DFT results

bare, unpassivated (0001) surface of the α polymorph of Al2O3, surface Al atom (bonded to 5 O; 1.5 Å below the adsorbate-free surface's top heavy atom) beside the adsorbed product of the step BCl3 → BCl2* + Cl*, adsorption density 0.73 nm⁻²
functional: PBEsol ΔSCF on r²SCAN+rVV10 geometries
remark: its lab check passed, but had no case like this; the product may have lower forms
Al 2p3/2 binding energy shift relative to the substrate peak: 0.14 eV